DFT results

normal Si–Si bond in the vicinity of the Si0.5Ge0.5(001)/SiO2 interface (Si0.5Ge0.5 at the in-plane lattice constant of Si), 1.6 Å into the Si0.5Ge0.5 from interface 1, at a site bonded to 1 Ge + 1 O + 2 Si by r²SCAN (remark: one site in one model; shallow levels aren't counted) → charge state stable throughout the band gap of Si0.5Ge0.5 0.00 e
Si dangling bond (backed by one Ge, one O and one Si) with added OH near the interface of HfO2/SiO2 on Si0.5Ge0.5(001) strained to Si, 0.6 Å into the Si0.5Ge0.5 from interface 1, the upper (001) face of Si0.5Ge0.5 against SiO2 by r²SCAN (remark: one site in one model; shallow levels aren't counted; a lower structure may be missing) → charge state stable throughout the band gap of Si0.5Ge0.5 0.00 e